Lu2ScCo3C6 in C2 | MACE-MPA-0 (machine-learned potential) | transverse acoustic velocity vT in polycrystalline form 3.621 km s⁻¹ | θD^el 536.0 K
Ba3SrTa2Se9 in P-3m1 | DFT (PBEsol) | formation energy per atom -1.33 eV atom⁻¹
HfTiN2O in I4mm | AM05 | calculated energy band gap 0.92 eV
FrTlIBr in P2/m | r2SCAN meta-GGA (remark: doubtful) | directionally averaged hole effective mass (harmonic mean) 1.136 m_e